First-principles data

PBEsol run on YSc3InN5 [Imm2], (010) surface, 6.9 Å film finished: mean nearest-neighbour (NN) spacing = 2.227 Å, film thickness t from the outermost nuclear positions = 4.708 Å, minimum atomic pair distance r_min = 2.144 Å
PET-MAD-S 1.6 (machine-learned potential) run on Cd3HgS2Se2 [Pmm2], P substituting for Se (next to 2 Cd and 2 Hg), 1 in 8 finished: substitutional energy = 1.47 eV
MACE-MPA-0 (machine-learned potential) run on Pb2ZrTiO6 [Amm2] finished: mean atomic volume = 14.9 Å3/atom
r2SCAN run on CuI [P3m1], sheet, 3 layers finished: me* = 0.33 m_0